Computed values

orthorhombic SbGaAlAs3 (space group C222_1) by DFT (PBEsol) => formation energy from the elements -0.04 eV per atom
monoclinic radium sulfide (RaS2) (space group C2/c) by DFT (PBEsol) => formation energy from the elements -1.40 eV per atom
cubic YCo2Sn intermetallic (space group Fm-3m) by r²SCAN+rVV10 => formation energy from the elements -0.22 eV per atom
rhombohedral sodium strontium lead chloride (Na2SrPbCl6) (space group R3) by MACE-MPA-0 (machine-learned potential) => formation energy from the elements -1.93 eV per atom
tetragonal copper zirconium telluride (Cu4ZrTe4) (space group I-42m) by r2SCAN meta-GGA => formation energy from the elements -0.39 eV per atom
Ta2V4C3 (space group P3m1) by r²SCAN+SOC => formation energy from the elements -0.59 eV per atom
orthorhombic Nb2Ni3 intermetallic (space group Immm) by r2SCAN meta-GGA => formation energy from the elements -0.17 eV per atom
TaAu5 (space group P4/mmm) by r2SCAN meta-GGA => formation energy from the elements -0.05 eV per atom
triclinic Zn3V2O8 (zinc orthovanadate) (space group P-1) by r2SCAN meta-GGA => formation energy from the elements -2.13 eV per atom
rhombohedral In3GaAs3Sb (space group R3m) by PET-OMat-S (machine-learned potential) => formation energy from the elements -0.22 eV per atom
SrFe2Sb2 (space group P-3m1) by HSE06 hybrid DFT (remark: doubtful: it relaxed to a cell whose proportions differ from the given one's by over 8%) => formation energy from the elements -0.34 eV per atom
orthorhombic barium gold silicide (Ba2Au3Si) (space group Pmm2) by BEEF-vdW => formation energy from the elements -0.67 eV per atom